First-principles data

Ag2NaAsO4 in I-42m was studied in MACE-MPA-0 (machine-learned potential), where its volume per atom equals 16.1 Å³/atom.